DFT results

HSEsol predicts that rhombohedral BeZn$_{4}$S$_{4}$Te (space group R3m) has a calculated lowest direct bandgap of 1.211 eV.